Computed values

AlCo2Mn (Fm-3m, No. 225), +0.8% (001) biaxial strain
functional: WC
average DOS within approximately ±0.2 eV of the Fermi level: 0.549 states/eV per atom
⟨vF⟩: 1.616 10⁵ m/s
near-EF spin polarization: 81.53 %
highest spin moment of any atom: 2.585 μ_B

RhSrZn (P-6m2, No. 187)
functional: vdW-DF
softest optical mode frequency at q = 0 (negative if unstable): 101.0 cm⁻¹

B2PbSe4 (I422, No. 97)
functional: rMS-RPBEl
average volume per atom: 23 Å^3/atom

BeK2O2 (I4/mmm, No. 139)
functional: SCAN+rVV10
remark: doubtful
hole effective mass (harmonic mean over directions): 2.491 m_0

Mg5S4Te (I-4m2), +2% biaxial strain in the (001) plane, other dimensions held
functional: SG4
softest optical mode frequency at q = 0 (negative if unstable): 50.32 cm⁻¹
mean electronic dielectric constant ε∞: 4.570
directionally averaged long-wavelength refractive index: 2.138
signed birefringence (nε − nω): -0.004

AsCsMg2NaSb (Imm2, No. 44)
functional: PBEsol+D3(BJ)
remark: doubtful: it includes the strain energy of another functional's geometry
enthalpy of mixing ΔH_mix from the P4mm end members CsNaMg2Sb2 and CsNaMg2As2: 8.153 meV per atom

strontium pyrotantalate (Sr2Ta2O7) (Cmcm, No. 63), at 20 GPa
functional: r2SCAN
remark: without LO-TO splitting
top zone-centre optical mode: 986 cm⁻¹

AsRhTi (F-43m, No. 216), uniaxial [111] strain of +1%
functional: HSE06
calculated minimum direct band gap: 2.440 eV
strain energy Es: 0.932 meV per atom
uniaxial stress (tension positive): 2.142 GPa

CGa4O4 (I-4, No. 82)
functional: HSE06
ρ: 5.035 g/cm3
mean nearest-neighbor separation: 1.885 Å
lattice parameter a: 7.094 Å
c lattice constant: 4.651 Å
mean distance between the gallium site and the 4 closest atoms: 1.911 Å

Pd2CuAl (Fmmm)
functional: r2SCAN+SOC
average DOS within approximately ±0.4 eV of the Fermi level: 0.253 states/eV per atom

Cu2GeSe3TeZn (Cm, No. 8)
functional: r2SCAN
average volume per atom: 23 Å^3/atom

Cd2GeP4Si (I-4, No. 82)
functional: r2SCAN
εs: 13

AlAsGa3N3 (P3m1, No. 156), under +2.4% shear between [1-100] and [11-20]
functional: HISS+SOC
calculated band gap Eg: 0.0 eV

Sn3PbS3Se (Cm)
functional: PET-OMat-S (machine-learned potential)
incompressibility: 34 GPa

BeHgMg2S2Te4Zn2 (P1, No. 1)
functional: PBEsol
remark: doubtful
εs: 11

Sc2YAl3N6 (P3m1)
functional: N12
ΔEf: -1.3 eV per atom

MgPd3Sc2 (P4/mmm, No. 123)
functional: PET-OMat-S (machine-learned potential)
modulus of rigidity (Hill average): 32.48 GPa
VRH Young's modulus: 87.80 GPa
second-order elastic constant C11: 125.4 GPa
second-order elastic constant C12: 88.13 GPa
second-order elastic constant C13: 85.29 GPa
second-order elastic constant C33: 118.8 GPa

CoIrNb (P63/mmc, No. 194), uniaxial [11-20] strain of +1.2%
functional: MS-PBEl
average DOS within approximately ±0.2 eV of the Fermi level: 0.741 states/eV per atom
strain energy Es: 2.159 meV per atom
uniaxial stress (tension positive): 4.442 GPa

RhSnTi (P63/mmc, No. 194)
functional: PBEsol
remark: without LO-TO splitting
top zone-centre optical mode: 269 cm⁻¹

Cu2LuMg (Fm-3m, No. 225)
functional: PBEsol
ρ: 8.047 g/cm3
mean nearest-neighbor separation: 2.797 Å
lattice parameter a: 6.458 Å
mean distance between the lutetium site and the 8 closest atoms: 2.797 Å

CsCu2S4V (Ama2, No. 40)
functional: PBEsol
ΔEf: -0.9 eV per atom

Al3CuNiRu (Amm2, No. 38)
functional: r2SCAN+rVV10
calculated band gap Eg: 0.0 eV

GaNi4Ta (F-43m, No. 216)
functional: PBEsol
average DOS within approximately ±0.2 eV of the Fermi level: 0.906 states/eV per atom
modulus of rigidity (Hill average): 88.74 GPa
VRH Young's modulus: 235.2 GPa
second-order elastic constant C11: 312.3 GPa
second-order elastic constant C12: 180.7 GPa
second-order elastic constant C44: 108.4 GPa

CsKS (R-3m, No. 166), with the lattice vectors of CsRbS
functional: r2SCAN
calculated band gap Eg: 2.3 eV

Fe2MnPd (I4/mmm, No. 139)
functional: MACE-MPA-0 (machine-learned potential)
remark: not the ground state; doubtful: it relaxed to a cell whose proportions differ from the given one's by over 8%; without LO-TO splitting
top zone-centre optical mode: 233 cm⁻¹

As2Ga4PSb (I-4, No. 82), -3% axial strain along [110] at fixed cross-section
functional: HSE06
remark: without LO-TO splitting
top zone-centre optical mode: 360 cm⁻¹

BaIn3Li (I-4m2, No. 119), with the lattice vectors of BaZnIn3
functional: r2SCAN
average DOS within approximately ±0.2 eV of the Fermi level: 0.412 states/eV per atom

NaInZrF6 (P312)
functional: r2SCAN
ΔEf: -3.3 eV per atom

AsBi4Hf4Sb3 (I4mm, No. 107)
functional: PET-OMat-S (machine-learned potential)
average volume per atom: 26 Å^3/atom

HfNbP (P-62m)
functional: r2SCAN
ΔEf: -1.0 eV per atom

Al4CuPtTi2 (Amm2, No. 38)
functional: PBEsol
average DOS within approximately ±0.2 eV of the Fermi level: 0.761 states/eV per atom
modulus of rigidity (Hill average): 53.15 GPa
VRH Young's modulus: 140.9 GPa
Voigt-Reuss-Hill Poisson ratio ν_VRH: 0.325
longitudinal wave velocity of the polycrystalline aggregate: 5.723 km s⁻¹
shear sound speed (polycrystalline): 2.913 km s⁻¹

Al4AsB2Sb5 (P3m1, No. 156)
functional: r2SCAN
ρ: 4.569 g/cm3
mean nearest-neighbor separation: 2.426 Å
lattice parameter a: 4.088 Å
c lattice constant: 20.42 Å
average distance from the Sb site to its first coordination shell: 2.543 Å